Calculated properties

NaSr₂ReO₆ in I4/m
functional: r²SCAN with independent particles and HSE06's gap, at 589 nm
birefringence at 589 nm (if below the direct band gap): 0.013
refractive index at 589 nm (for photon energies below the direct gap): 2.23

CdGeS3 in I-42d
functional: r²SCAN with independent particles and HSE06's gap, at 589 nm
birefringence at 589 nm (if below the direct band gap): 0.073
refractive index at 589 nm (for photon energies below the direct gap): 2.42

LiInP₂Se₆ in P-31c
functional: r²SCAN+rVV10 with independent particles and HSE06's gap, at 589 nm
birefringence at 589 nm (if below the direct band gap): 0.455
refractive index at 589 nm (for photon energies below the direct gap): 2.96

Sn₃O₄ in P2₁/c
functional: r²SCAN with independent particles and HSE06's gap, at 589 nm
birefringence at 589 nm (if below the direct band gap): 0.133
refractive index at 589 nm (for photon energies below the direct gap): 2.42

SrSbBr₂F₅ in P-1
functional: r²SCAN+rVV10 with independent particles and HSE06's gap, at 589 nm
birefringence at 589 nm (if below the direct band gap): 0.889
refractive index at 589 nm (for photon energies below the direct gap): 2.13

Zr3O3N2 in Cmcm
functional: r²SCAN with independent particles and HSE06's gap, at 589 nm
birefringence at 589 nm (if below the direct band gap): 0.189
refractive index at 589 nm (for photon energies below the direct gap): 2.32

rhombohedral graphitic C3N4 in R3m
functional: r²SCAN+rVV10 with independent particles and HSE06's gap, at 589 nm
birefringence at 589 nm (if below the direct band gap): 0.769
refractive index at 589 nm (for photon energies below the direct gap): 2.19

Sn₂BrF₃ in P2₁3
functional: r²SCAN with independent particles and HSE06's gap, at 589 nm
birefringence at 589 nm (if below the direct band gap): 0.000
refractive index at 589 nm (for photon energies below the direct gap): 2.08

Ag₂PdCl₄ in P4/mmm
functional: r²SCAN+rVV10 with independent particles and HSE06's gap, at 589 nm
birefringence at 589 nm (if below the direct band gap): 0.249
refractive index at 589 nm (for photon energies below the direct gap): 2.15

Sb2SiS2F6 in C2
functional: r²SCAN+rVV10 with independent particles and HSE06's gap, at 589 nm
birefringence at 589 nm (if below the direct band gap): 0.108
refractive index at 589 nm (for photon energies below the direct gap): 2.05

rutile SnO₂ in P4₂/mnm
functional: r²SCAN+rVV10 with independent particles and HSE06's gap, at 589 nm
birefringence at 589 nm (if below the direct band gap): 0.074
refractive index at 589 nm (for photon energies below the direct gap): 1.97

RbBr₂F in P4/mmm
functional: r²SCAN with independent particles and HSE06's gap, at 589 nm
birefringence at 589 nm (if below the direct band gap): 0.966
refractive index at 589 nm (for photon energies below the direct gap): 1.92